Simulation summary

Sr₂VO₉As₂ (Cc) by r²SCAN+U shifted to the HSE06 gap => n(0) 1.84, electronic contribution to the dielectric constant 3.39, refractive index at 589 nm 1.87, birefringence in the long-wavelength limit 0.087, Δn(589 nm) 0.098, Vd 38
UCs₆O₆ (R-3) by r²SCAN shifted to the HSE06 gap + SOC => n(0) 1.86, electronic contribution to the dielectric constant 3.46, refractive index at 589 nm 1.90, birefringence in the long-wavelength limit 0.015, Δn(589 nm) 0.019, Vd 30